First-principles data

Within PBEsol + Landauer transport, the asymmetric 35.4° grain boundary (1 -4 1)/(-11 -4 5) (Σ27) in CsCl-type NiAl (remark: the same calculation in r2SCAN missed its lab check on pure metals' clean boundaries) is found to have an area-normalized resistance of 0.668 fΩ m², a mean electron reflectivity seen from the (1 4̄ 1) grain of 39.8 %, a mean electron reflectivity seen from the (1̄1 4̄ 5) grain of 41.3 % and a Landauer conductance divided by cross-sectional area of 0.6064 ×10¹⁵ S/m².

the reactant complex for gas-phase oxidative addition of Si₂H₆ to Ni(PF₃)₃ to give Ni(SiH₃)₂(PF₃)₃ (2S+1 = 1) was studied in ωB97X-D3(BJ), where its Si···Si separation for the bond broken by the reaction equals 2.32 Å, its MBO(Si–Si), bond broken by the reaction equals 0.93, its Ni-Si distance, shorter of the reaction's new bonds equals 2.45 Å, its MBO of the shorter Ni–Si bond formed by the reaction equals 0.45, its Ni–Si distance for the longer bond formed in the reaction equals 3.51 Å and its Mayer bond order of the longer Ni-Si bond formed in the reaction equals 0.05.

the gas-phase dissociative ionization e⁻ + GeCl2(NHMe2) → GeCl2⁺ + HNMe2 + 2 e⁻ was studied in PBE0-D3(BJ)//ωB97X-D3(BJ) (remark: not checked against measurements), where its reaction threshold energy from thermochemistry at 0 K equals 11.20 eV.

SiH2(NEt2)2 adsorbed on α-cristobalite SiO2(101) with 4.9 Si-CH3 per nm² (molecular adsorption, coverage 0.61 nm⁻²) was studied in rev-vdW-DF2//r2SCAN+rVV10 (remark: not checked against measurements), where its adsorption energy, negative when adsorption is favourable equals -0.51 eV.

The reaction [C5H4N]* + Mo(NtBu)2(NMe2)2 → NMe2* + [C5H4N]Mo(NtBu)2(NMe2)* (Mo(NtBu)2(NMe2)2 = bis(tert-butylimido)bis(dimethylamido)molybdenum) at a full inhibitor layer of pyridine (bound by pyridine → C5H4N* + ½ H2; 4.5 per nm²) on bare TiN(100) (1.78 nm² cell, gas at 10 Pa) was studied in transition-state theory on rev-vdW-DF2//r2SCAN+rVV10 (remark: not checked against measurements; from a constrained structure, not a true saddle; with estimated vibrations), where its log10 of the first-order rate constant for reaction of the adsorbed species, in s⁻¹, at 250 °C equals -43.2.

Within ωB97M-V/SMD//B3LYP-D4, the aqueous cleavage of the Ge-Ge bond of GeH3-GeH3 (a cluster model of germanium) by water (neat H₂O, direct path not via an adduct, 3 added explicit H₂O) (remark: this method missed its lab check) is found to have a Gibbs free energy of the reactant complex relative to the separated reactants at 25 °C of 21.7 kJ/mol, a Gibbs free energy change from the separated reactants to the bond-cleaved intermediate bearing a new group on the central atom at 25 °C of 146.9 kJ/mol, a TS2 free energy referenced to the free reactants (H-transfer step, T = 25 °C) of 149.2 kJ/mol and a relative Gibbs energy of the post-reaction complex (25 °C, separated reactants as zero) of 32.9 kJ/mol.

A substitutional Ta impurity at the Ga site (Ta_{Ga}) in wurtzite gallium nitride (space group No. 186) (q = +2) was studied in DFT (r2SCAN) (remark: such values missed their lab check, which had only other elements), where its initial-state Ga 2p core-level shift (CLS) in binding energy vs. pristine bulk, mean over 3 atoms 3.2 Å from the defect centre equals 0.94 eV and its initial-state Ga 2p core-level shift (CLS) in binding energy vs. pristine bulk, mean over 9 atoms 3.3 Å from the defect centre equals 0.95 eV.

Within PBEsol ΔSCF on r2SCAN+rVV10 geometries, a surface O atom (bonded to 2 Al, and to Al of the adsorbate; accepting an H bond from O; level with the adsorbate-free surface's top heavy atom; one of 2 alike) beside the adsorbed product of the step O-H* + O-AlEt2* → (O)2AlEt* + C2H6 (earlier: AlEt3 monomer binds at O-H and loses Et as C2H6) on hydroxyl-terminated α-Al₂O₃(0001) at a bridging OH coverage of 15.3 nm⁻² (coverage = 0.73/nm2) (remark: its lab check passed, but had no case like this; the product may have lower forms) is found to have an O 1s core-level binding energy (CLBE, from the surface's pre-adsorption vacuum level, aligned to one measured peak) of 534.02 eV and a ΔBE(O 1s) vs. the substrate peak of -0.32 eV.

Within DFT (PBEsol), tetragonal Rh-In compound RhIn₃ (space group No. 136) (cell and coordinates from the r²SCAN meta-GGA) is found to have a ballistic conductance per unit area across the (001) plane of 0.214 ×10¹⁵ S/m², a ballistic conductance per unit area across the (100) plane of 0.171 ×10¹⁵ S/m², a ballistic conductance per unit area across the (110) plane of 0.161 ×10¹⁵ S/m², a ballistic conductance per unit area across the (101) plane of 0.187 ×10¹⁵ S/m² and a ballistic conductance per unit area across the (111) plane of 0.182 ×10¹⁵ S/m².

Within harmonic transition-state theory on RPBE//rev-vdW-DF2, the surface reaction Si₂H₆* + F* → SiH₃SiH₂* + HF* on the Si-terminated TaSi₂(101̄2) surface (remark: an adsorbate has partly split; a lower path, on which other bonds change too, may exist; a much lower path may exist) is found to have a log10(k_f/s⁻¹) at 200 °C, per site at unit coverages of -8.6, a log10(k_f/s⁻¹) at 300 °C, per site at unit coverages of -4.5 and a log10(k_f/s⁻¹) at 400 °C, per site at unit coverages of -1.6.

Within HSE06 on r2SCAN geometries, an In atom (bonded to 5 O at 2.02 to 2.33 Å) in amorphous In-Ga-Zn oxide (In:Ga:Zn = 4:2:3) (defect-free, quenched sample 3) (remark: such values missed their lab check, which had only other elements; a learned potential made the glass) is found to have a ¹¹⁵In C_Q of 201 MHz.

An In atom (bonded to 5 O; 2.52 Å from the defect) at interstitial H (charge +1; as a hydroxyl; nearest metals In at 2.3 Å, Ga at 2.4 Å, In at 2.5 Å, Ga at 2.6 Å and Ga at 2.9 Å) in glassy InGaZnO₄ was studied in DFT (r2SCAN) (remark: not checked against measurements; a learned potential made the glass; without the cell's charged background, about 0.2 eV higher per unit of positive charge; with the core hole its sign may differ), where its initial-state indium 1s core-electron binding energy minus its mean value in the film without defects equals 0.41 eV and its initial-state chemical shift of the In 1s XPS binding energy from the same atom's defect-free value equals 0.21 eV.

Within DFT (r2SCAN), Ni solute at the Σ9 (114)[11̄0] STGB in bcc Mo (on Mo sites, solute coverage 2.37 atoms/nm²) is found to have a minimum Ni–Mo separation of 2.46 Å, a net Bader charge of the Ni solute atom of -0.76 e and a segregation-induced normal expansion of the grain boundary, relative to the undecorated boundary of -0.18 Å.

An O atom (bonded to 3 Ga; 3.37 Å from the defect) at interstitial H (charge +1; as a hydroxyl; nearest metals Ga at 2.5 Å, Ga at 2.5 Å, Zn at 2.5 Å, Zn at 2.5 Å and Ga at 2.6 Å) in amorphous Ga-Zn-O with Ga:Zn = 5:1 was studied in LAK on r2SCAN geometries (remark: such values missed their lab check; a learned potential made the glass; includes a lasting rearrangement of the glass), where its ¹⁷O quadrupole coupling constant (C_Q) equals 3.03 MHz.

Within HSE06 ΔSCF on r2SCAN+rVV10 geometries, an O atom (bonded to H and C, and to Hf of the surface; donating an H bond to O) of intact adsorbed iPrOH on hydroxylated monoclinic HfO2(-111), with 2.3 terminal OH and 2.3 bridging OH per nm² (coverage 0.76 per nm²) (remark: its lab check passed, but had no case like this) is found to have an O 1s core-level binding energy (CLBE, from the surface's pre-adsorption vacuum level, aligned to one measured peak) of 537.63 eV and a ΔBE(O 1s) vs. the substrate peak of 2.44 eV.

Within PBEsol ΔSCF on r2SCAN+rVV10 geometries, a C atom (bonded to 3 H and Si; one of 3 alike) of intact adsorbed SiMe3(NMe2) on hydroxylated (001) surface of anatase TiO₂ with 4.7 terminal OH groups per nm² (coverage = 0.78/nm2) (remark: not checked against measurements; the real surface's full reconstruction is left out; at best metastable, as a reacted form is lower) is found to have a ΔE_B(C 1s) relative to C bound to one Si and 3 H in gaseous (CH3)3SiN(CH3)2 of -0.47 eV.